- monoclinic Cr3MnO16P4 [Pm]: r²SCAN+U stiffness matrix element C11 165 GPa, stiffness matrix element C12 32.1 GPa, stiffness matrix element C13 56.3 GPa, stiffness matrix element C22 183 GPa, stiffness matrix element C23 15.2 GPa, stiffness matrix element C33 184 GPa
- orthorhombic thallium chloride [Cmcm]: r²SCAN+rVV10 stiffness matrix element C44 9.6 GPa, stiffness matrix element C55 22.7 GPa, stiffness matrix element C66 3.0 GPa
- monoclinic AuCaSe3Y [P2_1/m]: r²SCAN stiffness matrix element C46 2.3 GPa
- Sr6BiAl(BO3)6 [R-3]: r²SCAN stiffness matrix element C15 5.6 GPa
- orthorhombic ErPPd [Pnma]: r²SCAN stiffness matrix element C11 178 GPa, stiffness matrix element C12 91.4 GPa, stiffness matrix element C13 77.0 GPa, stiffness matrix element C22 226 GPa, stiffness matrix element C23 104 GPa, stiffness matrix element C33 237 GPa
- tetragonal GeO6ScTa [P4_2nm]: r²SCAN stiffness matrix element C11 298 GPa, stiffness matrix element C12 187 GPa, stiffness matrix element C13 148 GPa, stiffness matrix element C33 493 GPa, stiffness matrix element C44 107 GPa, stiffness matrix element C66 219 GPa
- AgCoTe4 [C2/m]: r²SCAN+rVV10 stiffness matrix element C44 31.2 GPa, stiffness matrix element C55 30.4 GPa, stiffness matrix element C66 22.3 GPa, stiffness matrix element C15 -11.1 GPa, stiffness matrix element C25 8.7 GPa, stiffness matrix element C35 -5.6 GPa
- monoclinic Pd7Zn3 [C2/m]: r²SCAN stiffness matrix element C44 51.0 GPa, stiffness matrix element C55 35.4 GPa, stiffness matrix element C66 59.7 GPa, stiffness matrix element C15 21.0 GPa, stiffness matrix element C25 7.9 GPa, stiffness matrix element C35 -24.7 GPa